Computed values

r2SCAN (Freysoldt) run on lone Ti in HfO2 at Δμ(O) = −2.8 eV (remark: Fermi level 2 eV below the conduction edge) finished: E_form = 0.229 eV
optB86b-vdW run on PbZnF6 (space group R-3) finished: formation energy per atom = -2.13 eV atom⁻¹
r2SCAN+rVV10 run on PbCu2O2 (021) surface (space group C2/c) finished: γ_surf = 0.83 J m⁻²
r²SCAN run on CuZnS2 (0001) surface (space group P3m1), same facet, different termination finished: γ_surf = 0.23 J m⁻²
r²SCAN run on GdCo3 (space group C2/m) finished: magnetic moment per atom = 0.77 μB per atom [experiment: GdCo3 (R-3m): saturation moment per atom = 0.55 μB]
r2SCAN+rVV10 run on Pa3In (space group I4/mmm) finished: computed E_g = 0.00 eV
PBEsol run on ThTc2B2 (space group Fddd) finished: magnetic moment per atom = 0.00 μB per atom
r2SCAN+rVV10 run on Zn2GaSe3I (space group P1) finished: formation energy per atom = -0.69 eV atom⁻¹
r²SCAN run on NaCaPtSn (space group F-43m), (331) surface finished: γ_surf = 0.45 J m⁻²
r²SCAN run on K5Li15Si5O19(O2) (space group P1) finished: crystallographic density D_x = 2.58 g/cm³, crystal binding energy relative to isolated atoms = 4.81 eV atom⁻¹
PBEsol run on MoTe2: monolayer MoTe2 with 3 Mo added, structure 09208c finished: energy change from the start = 0.86 eV
r²SCAN run on DyNiB12 (space group F-43m) (remark: 4f levels left out) finished: computed E_g = 0.00 eV
r2SCAN+rVV10 run on orthorhombic SnS (space group Pnma) finished: formation energy per atom = -0.52 eV atom⁻¹ [experiment: formation enthalpy = -100 kJ/mol (298 K)]
r²SCAN run on Li2Zn2(CO3)3 (space group C2) finished: B = 94 GPa, G = 40 GPa, tensile modulus = 105 GPa
PBEsol run on Cu/Co1/Ni3/Co1/Rh1/Cu1/Zn1 (ε = +2%) finished: magnet + cap strain energy = 1.20 J m⁻²
PBEsol run on Si: the Si(001) surface with 1 C and 2 O added, structure 0354f1 finished: energy change from the start = 0.04 eV
PBEsol run on SiO2: α-quartz with 3 Ge and 1 O added, and 3 Si removed, in charge state −2, structure 90302f finished: energy change from the start = -0.62 eV
r²SCAN run on LaMgVO5 (space group P2_1/c) finished: formation energy per atom = -3.11 eV atom⁻¹
r²SCAN run on Rb2CaHf11N16 (space group P2/m) finished: magnetic moment per atom = 0.00 μB per atom
r2SCAN run on ZnO grown in a hydrogen ambient (10^0 bar, 1000 °C, anion share 1) with Na at a doping level of 10^17 cm⁻³ and given a post-growth anneal at 900 °C (remark: hydrogen from H2 or its compound with the anion, whichever gives it the lower chemical potential) finished: electron chemical potential at room temperature = 0.214 eV, acceptor ionization energy E_A = 0.234 eV, log10 dopant solubility [cm^-3] = 20.62, supersaturation (μ − μ_sat) = -1.46 eV
r2SCAN+rVV10 run on LiIrSe2 (space group P-3m1), face: (0 0 1) finished: area-weighted mean surface energy from the Wulff construction = 0.86 J m⁻², area fraction of the dominant facet family in the Wulff shape = 38 %, flatness of the crystal's equilibrium form = 1.72, elongation of the Wulff polyhedron = 1, sphericity of the equilibrium crystal shape = 0.88, formation energy of a 5 nm nanoparticle = -0.615 eV atom⁻¹
HSE06 run on Cs2S (space group R-3m) finished: computed E_g = 2.95 eV
r2SCAN run on Cu2O grown in a hydrogen ambient (10^0 bar, 860 °C, anion share 1) with N at a doping level of 10^15 cm⁻³ and given a post-growth anneal at 500 °C (remark: hydrogen from H2 or its compound with the anion, whichever gives it the lower chemical potential; in holes, at the solubility limit) finished: log10 of the maximum achievable doping in cm⁻³ = 20.23
PBE run on Y3InN (310) surface (space group Pm-3m) finished: γ_surf = 1.35 J m⁻²
HSE (33% exact exchange) defect and phase energies in mass action run on GaP grown in a hydrogen ambient (10^−1 bar, 1000 °C, anion share 0.45) with Zn at a doping level of 10^18.8 cm⁻³ and given a post-growth anneal at 550 °C finished: supersaturation (μ − μ_sat) = -0.333 eV
r²SCAN run on Ca3PH2Br (space group P4/mmm) finished: magnetic moment per atom = 0.00 μB per atom
PBE run on LaRhPb (space group P-62m), (20-21) surface finished: γ_surf = 0.81 J m⁻²
r²SCAN run on YZrSi2 (space group Pmn2_1) finished: volume = 19.6 Å^3/atom
r2SCAN, with faces that a learned potential relaxed and DFT didn't run on AgHg (space group P-3m1), face: (0 0 1) finished: E_form of a 5 nm particle from MLFF-relaxed slabs not re-relaxed in DFT = 0.177 eV atom⁻¹
r²SCAN run on LaIr2 (space group Fd-3m), (311) surface finished: γ_surf = 1.78 J m⁻²
r2SCAN+rVV10 run on RuH (space group Fm-3m) finished: formation energy per atom = 0.13 eV atom⁻¹
r²SCAN run on CaRuSi (001) surface (space group P4/nmm) finished: workfunction = 2.49 eV